## TiSnSe₄ [C2/m], two-dimensional (2D) nanosheet, 4-layer
r2SCAN+D3(BJ) results
calculated band gap Eg: 0.00 eV